| compound | case | method | distance between F and its nearest neighbor Te in the +1 charge state [Å] | distance between F and its nearest neighbor Te in the -1 charge state [Å] |
|---|---|---|---|---|
| paratellurite (tellurium dioxide) | point defect F<sub>i</sub> | DD-RSH-CAM | 1.82 | 2.20 |